Formula; Case; Theory; Remark; Result
amorphous InGaZnO4 quenched at 270 K/ps; O atom (bonded to 2 Ga and 1 Zn at 1.82 to 2.12 Å), defect-free, melt-quenched sample 7; r2SCAN meta-GGA; "such values missed their lab check; a learned potential made the glass"; "¹⁷O quadrupole coupling constant (C_Q) 5.16 MHz; asymmetry parameter η of the electric field gradient tensor 0.76"
bare Cu(111); "reaction Hf(OtBu)4 → Hf(OtBu)3* + OtBu* (Hf(OtBu)4 = tetrakis(tert-butoxo)hafnium) at a full inhibitor layer of aniline (bound by aniline → C6H6N* + ½ H2; 5.4 per nm²), less one molecule per cell,, 1.48 nm² cell, gas at 10 Pa"; transition-state theory on r2SCAN+rVV10; "not checked against measurements; a surface atom is drawn up, over an unknown barrier; from a constrained structure, not a true saddle; the inhibitors move aside, over an unknown barrier; with estimated vibrations"; "log10 of the attempt frequency for reaction from the adsorbed state in s⁻¹ at 250 °C 12.7; log10(k/s⁻¹) from the adsorbed state at 250 °C -28.0"